Simulation summary

1. tetragonal CaScSb (P4/nmm, #129): r2SCAN+rVV10 states at the Fermi level 0.24 per eV per atom
2. tetragonal BaPtGeSi2 (I4mm, #107): r2SCAN states at the Fermi level 0.32 per eV per atom
3. tetragonal La5RhAg4 (P4/mmm, #123): r2SCAN states at the Fermi level 0.86 per eV per atom
4. hexagonal MnAuGa (P-6m2, #187): r2SCAN states at the Fermi level 0.33 per eV per atom
5. tetragonal SrPt2GaGe (P4/nmm, #129): r2SCAN states at the Fermi level 0.42 per eV per atom
6. tetragonal Ba2Au4Ga3Sn (P-4m2, #115): r2SCAN states at the Fermi level 0.56 per eV per atom
7. monoclinic KTa2Te4 (C2/m, #12): r2SCAN+rVV10 states at the Fermi level 0.48 per eV per atom
8. cubic Sc2Rh (Fd-3m, #227): r2SCAN states at the Fermi level 1.02 per eV per atom